Simulation summary

Y6Ge2Se3S [P-1], neutral Y vacancy (next to 3 Ge and 3 Se), 36-atom supercell, elemental reference states; DFT-HSE06 (remark: doubtful: it includes the strain energy of another functional's geometry); defect formation energy 3.79 eV
YAgS2 [P-421m], neutral Y vacancy, 32-atom supercell, elemental reference states; DFT-r2SCAN; defect formation energy 8.63 eV